Calculated properties

ordered Hf0.5Zr0.5O2 (No. 7), oxygen divacancy (VO–VO), two O sites: 2 Hf + 2 Zr at d̄ = 2.19 Å, and 2 Hf + 2 Zr at d̄ = 2.19 Å, M = 1 μB (q = +1), 0 μB (q = 0), metastable at q = +1
functional: DD-r²SCAN
transition level above valence band (+1/0): 4.31 eV
transition level below conduction band (+1/0): 2.02 eV

ZrO2 in the tetragonal P42/nmc phase with 6.25% germanium and 6.25% titanium substitution on the cation sublattice, σ = 0, single SQS configuration, Zr28Ge2Ti2O64
functional: r²SCAN+rVV10
effective coordination number of O: 3.0
mean bond length of O: 2.087 Å

individual Re atom on the (0001) surface of Hf
functional: DFT-PBEsol
distance to the nearest Hf atom (at the easiest hop's saddle): 2.49 Å
height above the clean surface's outermost atom (at the easiest hop's saddle): 1.71 Å
magnitude of its Hirshfeld spin moment (at the easiest hop's saddle): 0.00 μB

OH-terminated α-Al2O3(0001) with 15.3 bridging OH nm⁻², band of the symmetric C-H stretch of CH3 bonded to C (one mode per cell) at the reacting site after the step O-H* + Si(nPr)Cl3 → O-Si(nPr)Cl2* + HCl, in-plane cell area of 1.4 nm²
functional: DFT-PBEsol
remark: not checked against measurements; the product may have lower forms; rough, from few k-points
infrared intensity (per cell, summed over both in-plane directions): 26 km/mol

tellurantimony (Sb2Te3), gold in an interstitial position (Au_i)
functional: hybrid DFT (HSE06)
remark: an unsure finite-size correction; a lower state may be missing; spin-orbit coupling matters here, and is left out; less sure for a partly filled d or f shell; this method missed its lab check
transition level above valence band (+1/-1): 0.31 eV
transition level below conduction band (+1/-1): 0.16 eV

shorted MFM stack of RuAl(110)/o-Hf0.5Zr0.5O2(001) (Pca21)/RuAl(110), 8 ML (cation planes), ordered, CsCl-type RuAl strained in-plane to the film, sharp interfaces, single domain, cubic-fluorite reference for P, 1/2 extra N per terminal cation at the top interface, P away from the top interface
functional: spin-polarized r²SCAN+rVV10 on geometries relaxed without spin
remark: the same calculation in HSE06 missed its lab check
electron barrier (interface that the polarization points away from): 1.76 eV
electron barrier (interface that the polarization points toward): 1.68 eV
hole barrier (interface that the polarization points away from): 2.86 eV
hole barrier (interface that the polarization points toward): 2.94 eV

adsorbed Ti monomer on Au(111) stretched biaxially by 3%
functional: r²SCAN+rVV10
remark: the adatom is metastable, as it's lower once it enters or rearranges the surface; functionals disagree on its spin
distance to the nearest Au atom (at its lowest site): 2.51 Å
height above the clean surface's outermost atom (at its lowest site): 1.36 Å
Bader charge (at its lowest site): 1.34 e
magnitude of its Hirshfeld spin moment (at its lowest site): 1.55 μB

gallium zinc oxide (amorphous, 1 Ga per 5 Zn), O atom (bonded to 4 Zn; 3.72 Å from the defect) at interstitial H (charge -1; as a hydroxyl; nearest metals Zn at 2.5 Å, Zn at 2.5 Å, Zn at 2.8 Å, Zn at 2.9 Å and Ga at 3.0 Å)
functional: DFT (r2SCAN)
remark: not checked against measurements; a learned potential made the glass; metals trap two of the electrons, and in HSE06 such forms are almost never as stable as charge +1; includes a lasting rearrangement of the glass; without the cell's charged background, about 0.2 eV higher per unit of positive charge; with the core hole its sign may differ
initial-state O 1s binding-energy shift (relative to its element's mean in the defect-free film): 0.09 eV
initial-state O 1s binding-energy shift (relative to the same atom without the defect): 0.11 eV

In2O3 (Ia-3) with Se on 3.12% of the In sites (9.5×10²⁰ cm⁻³), periodic array of neutral dopants, site beside 6 O, at the undoped r2SCAN lattice, site symmetry 1, no spin-orbit coupling
functional: TASK on r²SCAN geometries
remark: not checked against measurements; another form is close in energy, and other methods may prefer it
band velocity relative to the undoped band's (corrected for the array's band folding, at the Fermi surface): 0.95
spectral weight kept by the unfolded band (at the Fermi surface): 90 %
share of the band on Se (at the Fermi surface): 1.7 %
share of the band on the replaced atom before doping (at the Fermi surface): 1.7 %

amorphous oxide with a metal composition of In:Ga:Zn = 2:1:3, Zn atom (neighbours O at 1.99, 2.02 and 2.06 Å; H at 1.61 Å; nearest metal Zn at 2.69 Å; 1.61 Å from the defect) at an O vacancy holding one H (charge -1; as H on metal; the missing O was bonded to 2 In and 2 Zn; nearest metals In at 1.4 Å, In at 2.3 Å, Zn at 2.4 Å, Zn at 3.1 Å and Zn at 3.1 Å)
functional: r²SCAN ΔSCF
remark: not checked against measurements; a learned potential made the glass; it may ionize in a larger cell; metals trap two of the electrons, and in HSE06 such forms are almost never as stable as charge +1; without the cell's charged background, about 0.2 eV higher per unit of positive charge
core-level Zn 2p binding-energy shift (relative to its element's mean in the defect-free film): 0.29 eV

lone Au adatom at a square-microfaceted A step on Re(0001)
functional: transition-state theory on RPBE with r²SCAN+rVV10's prefactor
remark: the same calculation in r2SCAN+rVV10 missed its lab check on barriers; only a scale, as the barrier is under 3 kT
rate per path of hopping on the terrace (400 °C): 8.3e+10 s⁻¹

gas-phase dissociation Pt(CO)3(CNMe)⁺ → Pt(CO)2(CNMe)⁺ + CO, CNMe: methyl isocyanide
functional: ωB97M-V//ωB97X-D3(BJ)
remark: not checked against measurements; far from the other functionals
dissociation energy at 0 K: 0.59 eV

Ge(100)-(2×1), with one F on each dimer atom, etch step (*Ge)GeF3 + HF(g) → *GeH + GeF4(g) (HF breaking the last Ge-Ge back bond; once the site has reacted with 2 F2), 1.28 nm² cell
functional: transition-state theory on r²SCAN+rVV10
remark: this method missed its lab check on barriers; other bonds change too
log10 of the rate constant of crossing the barrier in s⁻¹ (from the adsorbed state, 600 °C): 2.0

α-cristobalite SiO2(101) with a single-silanol density of 4.9 nm⁻², band of the O-H stretch of weakly hydrogen-bonded OH bonded to Si (the higher in wavenumber of 2 such; 4 modes per cell) at the reacting site after the step O-MoOCl3* + H2O → O-MoOCl2(OH)* + HCl (earlier: MoOCl4 binds at O-H and loses Cl as HCl), in-plane cell area of 1.6 nm²
functional: DFT-PBEsol
remark: such values missed their lab check in r2SCAN+rVV10; the product may have lower forms
harmonic wavenumber (intensity-weighted mean): 3535 cm-1

Sn-substituted Pca2₁ ZrO2, 6.25% of cation sites, (111) epitaxial film, biaxial strain of +2%, alloy modelled by one Zr30Sn2O64 SQS, spatially uniform switching where the spacer layers turn polar and the polar layers turn into spacers
functional: r²SCAN+rVV10
remark: not checked against measurements
energy of the reversed state relative to the start, with the dopants left in place: 0.0 meV per formula unit
spontaneous polarization (half the charge switched along c): 43.1 μC/cm²
spontaneous polarization (normal to the film): 24.6 μC/cm²

Ta(CH3O)4(HCHO) + H2 abstraction channel of the gas-phase H + Ta(CH3O)5 reaction
functional: r²SCAN-D4//ωB97X-D3(BJ)
remark: the same calculation in ωB97M-V missed its lab check on transition metals' reaction enthalpies
reaction enthalpy at 298 K: -59.0 kJ/mol

NbN (No. 225), constant hydrostatic P = 8 GPa, tension ∥ [111], other σij relaxed, σ and ε referenced to the state under P alone
functional: DFT (r2SCAN)
remark: in r2SCAN the structure is unstable, or nearly so, even before it's strained
volume change (at 25% tensile strain): 6.9 %
volume change (at 27.5% tensile strain): 8.3 %
volume change (at 30% tensile strain): 9.6 %
volume change (at 32.5% tensile strain): 10.9 %
volume change (at 35% tensile strain): 12.6 %
volume change (at 37.5% tensile strain): 14.3 %

GaSb (F-43m), recoiling Sb atom, bonded to 4 Ga, 144-atom cell at 0 K, kicked about 3° off [110], 33° from pointing at a bonded neighbour, on a line that passes 0.2 Å from the Sb atom 4.3 Å ahead, one trajectory after a recoil of 15.7 eV
functional: r²SCAN molecular dynamics
kinetic energy of the struck atom (at 7.47 fs): 15.01 eV
kinetic energy of the struck atom (at 12.12 fs): 13.84 eV
kinetic energy of the struck atom (at 17 fs): 12.09 eV
kinetic energy of the struck atom (at 25.07 fs): 9.15 eV
kinetic energy of the struck atom (at 34.29 fs): 7.51 eV
kinetic energy of the struck atom (at 50.88 fs): 5.52 eV

gaseous SeI3, name: selenium triiodide
functional: binary-encounter-Bethe (BEB) theory on G0W0 levels//ωB97X-D3(BJ)
remark: not checked against measurements
electron-impact ionization rate coefficient (Maxwellian electrons, kT = 2 eV): 1.4e-15 m³/s
electron-impact ionization rate coefficient (Maxwellian electrons, kT = 3 eV): 9.5e-15 m³/s
electron-impact ionization rate coefficient (Maxwellian electrons, kT = 5 eV): 5e-14 m³/s
electron-impact ionization rate coefficient (Maxwellian electrons, kT = 10 eV): 2.1e-13 m³/s

shorted capacitor of tetragonal (P42/nmc) HfO2 (100) between O-ended IrO2(100) electrodes, 8 cation planes thick, clamped to the polar phase's lattice, pseudocubic indices, fourfold axis in the plane along the polar phase's long axis, rutile IrO2 strained to fit the film, abrupt single-domain model, at the narrower of its two interfaces
functional: r²SCAN+rVV10
remark: not checked against measurements; the electrode is strained by up to 5.1%; the film didn't stay uniform, so its phase and any polarization are only the starting ones; an electrode reconstructed; the film reconstructed here
areal density of contacts from the film's Hf to the electrode's Ir: 15.3 per nm²
shortest length of contacts from the film's Hf to the electrode's Ir: 2.78 Å
mean length of contacts from the film's Hf to the electrode's Ir: 3.39 Å

Si (No. 227), Pt_i at the 90° Shockley partial, Burgers vector 1/6⟨112⟩, line along ⟨110⟩, glide plane (111), core structure: glide set, with the single-period reconstruction, one defect per 15.4 Å of line
functional: dielectric-dependent r²SCAN hybrid on r²SCAN geometries
remark: the same calculation in r2SCAN missed its lab check; the clean core has a lower form, which was corrected for
binding energy to the dislocation (positive if they attract, charge 0): 1.21 eV

amorphous InGaZnO4 of low density (5.53 g/cm³), O atom (bonded to 1 Ga and 2 Zn; 3.44 Å from the defect) at two interstitial H from a split H2 (charge 0; as one H on metal and a hydroxyl; the metals nearest to either H are Zn at 1.7 Å, Zn at 1.7 Å, Zn at 2.3 Å, Ga at 2.4 Å and Ga at 2.6 Å)
functional: HSE06 on r²SCAN geometries
remark: such values missed their lab check; a learned potential made the glass
quadrupole coupling C_Q of ¹⁷O: 5.67 MHz

Ga2O3 (amorphous), Ga atom (bonded to 5 O; to 4 O without the defect; 3.73 Å from the defect) at an O vacancy holding one H (charge -1; as H on metal; the missing O was bonded to 3 Ga; nearest metals Ga at 1.6 Å, Ga at 1.9 Å, Ga at 2.1 Å, Ga at 3.2 Å and Ga at 3.4 Å)
functional: DFT (r2SCAN)
remark: not checked against measurements; a learned potential made the glass; metals trap two of the electrons; without the cell's charged background, about 0.2 eV higher per unit of positive charge; with the core hole its sign may differ
initial-state Ga 1s binding-energy shift (relative to its element's mean in the defect-free film): -0.07 eV
initial-state Ga 1s binding-energy shift (relative to the same atom without the defect): -0.21 eV

P21/c-phase ZrO2 with 3.12% of the cation sites taken by Y and 1.56% of the anion sites taken by H, σ = 0, single SQS configuration, Zr31YO63H
functional: r²SCAN+rVV10
remark: not checked against measurements
shortest edge of the pseudocubic cell: 5.143 Å
middle edge of the pseudocubic cell: 5.228 Å
longest edge of the pseudocubic cell: 5.308 Å

NiAl (No. 221), relaxed shear on the (110) plane in the [001] direction at a fixed hydrostatic pressure of −2 GPa, stress and strain measured from equilibrium at that pressure
functional: DFT (r2SCAN)
strain normal to the plane (at 1.4% shear strain): 0.0 %
strain normal to the plane (at 3.5% shear strain): 0.2 %
strain normal to the plane (at 7% shear strain): 0.9 %
strain normal to the plane (at 10.5% shear strain): 2.0 %
strain normal to the plane (at 14% shear strain): 3.2 %
strain normal to the plane (at 17.5% shear strain): 4.8 %

ferroelectric Pca2_1 HfO2(001) film sandwiched between Mo(110) electrodes under short-circuit conditions, 8 cation planes thick, bcc Mo strained to fit the film, abrupt single-domain model, polarization counted from cubic fluorite, polarized from bottom to top, with one O moved from the film's outermost layer into the electrode at the bottom interface, one per 79 Å², neutral cell
functional: PBEsol on r²SCAN+rVV10 geometries
remark: the same calculation in r2SCAN+rVV10 missed its lab check
energy to move that O into the electrode: 2.72 eV

OH/H-terminated GaAs(110) (one OH on each top-layer Ga, one H on each top-layer As), Ti atom (in Cl3Ti; bonded to 3 Cl, and to O of the surface) of the adsorbed product of the step O-H* + TiCl4 → O-TiCl3* + HCl, surface coverage 0.74 nm⁻²
functional: HSE06 ΔSCF on r²SCAN+rVV10 geometries
remark: its lab check passed, but had no case like this; the surface is metastable, as it has a lower form; its calibration, in a metal, may not carry over; the product may have lower forms; less sure, as electrons probably drifted into a level that the hole pulls down; less sure for a transition metal in a compound
core-level Ti 2p3/2 binding energy (from the vacuum level of the adsorbate-free surface, calibrated to one measured line): 462.27 eV

InF3(01-12), reaction In(tfac)3* → In vacancy + In(tfac)3(g) (tfac = trifluoroacetylacetonate) at a top In atom (originally bonded to 6 F), 1.17 nm² cell
functional: rev-vdW-DF2//r²SCAN+rVV10
remark: not checked against measurements; a state may be metastable; crowded by its periodic images
desorption energy of the etch product: 1.92 eV

Al/W co-substituted Pca2₁ HfO2 (Al on 6.25% of cation sites, W on 3.12% of cation sites), zero stress, single Hf29Al2WO64 SQS, homogeneous polarization switching via Pbcm, O ions crossing the cation planes
functional: DFT (LDA)
remark: the same calculation in r2SCAN+rVV10 missed its lab check; real films switch at far lower fields
intrinsic coercive field from the path's steepest slope (forward): 17.4 MV/cm
intrinsic coercive field from the path's steepest slope (backward): 15.5 MV/cm

HfO2/SiO2/Si(001), O atom (bonded to 2 Si at 1.62 to 1.63 Å with an angle of 139°; 2.9 Å from the defect's centre; 0.7 Å into the amorphous SiO2 from the Si/SiO2 interface at the channel's upper face) at a Si dangling bond (backed by two Si and one O) with added SH (charge 0; at the Si/SiO2 interface at the channel's upper face) in a stack
functional: r²SCAN ΔSCF on HSE06 geometries
remark: atoms' shifts narrowly missed their lab check; one small model of the interface
core-level O 1s binding-energy shift (relative to the same atom without the defect): 0.08 eV

F adatom on Ru(0001) already carrying 3.9 O atoms/nm², in-plane cell area 1.02 nm²
functional: r²SCAN+rVV10//rev-vdW-DF2
remark: the same calculation in rev-vdW-DF2 missed its lab check on clean surfaces
adsorption energy (negative if bound): -4.10 eV
change in adsorption energy from the clean surface (positive if weaker): 0.12 eV

Mn-doped ZnO (P63mc, 2.78% of Zn sites substituted, 1.2×10²¹ cm⁻³), periodic charge-neutral doping, pristine r2SCAN lattice constants, SOC not included
functional: DFT (r2SCAN)
remark: not checked against measurements
band velocity relative to the undoped band's (corrected for the array's band folding, conduction band, at the level that one electron per dopant would reach): 1
spectral weight kept by the unfolded band (conduction band, at the level that one electron per dopant would reach): 99 %
share of the band on Mn (conduction band, at the level that one electron per dopant would reach): 1.1 %
share of the band on the replaced atom before doping (conduction band, at the level that one electron per dopant would reach): 1.2 %